Q: What does hybrid DFT (HSE06) give for a near-interface Si dangling bond backed by three O, SiO2 on Si(110) (4.3 Å into the amorphous SiO2 from interface 2, total charge 0, reaction: Si• + HF → Si-F + H) (remark: one path at one site in one model; the released atom ends up bonded, not free; may include a change elsewhere in the stack; the reactants have a lower arrangement; not checked against measurements)?
A: The forward reaction barrier is 0.37 eV.

Q: What does LC-ωPBE give for a Si dangling bond (backed by two Si and one Ge, a model of the Pb1 centre) near the interface of SiO2 on fully strained Si0.75Ge0.25(001) (a_∥ = a_Si) (1.0 Å into the Si0.75Ge0.25 from interface 1, total charge 0, reaction: Si• + HF → Si-F + H) (remark: one path at one site in one model; a route with other bond changes is lower; an end point may not be fully relaxed; more than one step, with one saddle converged; the path dips below its start; not checked against measurements)?
A: The forward reaction barrier is 2.22 eV.

Task: estimate the RPBE result for an O dangling bond (backed by one Si) near the interface of SiO2 on the polar faces of 4H-SiC (3.3 Å into the amorphous SiO2 from interface 1, the Si face, (0001), of 4H-SiC against SiO2, total charge 0, reaction: O-H + H′2 → O-H′ + HH′) (remark: one path at one site in one model; the same calculation in HSE06 missed its lab check).
Answer: forward reaction barrier 3.08 eV, reverse activation energy 3.12 eV and E_FS − E_IS -0.03 eV

Q: What does DFT (r2SCAN) give for oxygen vacancy (V_O) close to the interface between amorphous SiO2 and amorphous InGaZnO4 (model 2) (5.4 Å into the amorphous SiO2 from interface 1, total charge 0, reaction: Si-Si + NH3 → Si-NH2 + H-Si) (remark: one path at one site in one model; not checked against measurements)?
A: The forward reaction barrier is 2.52 eV, the reverse activation energy is 1.98 eV and the E_FS − E_IS is 0.54 eV.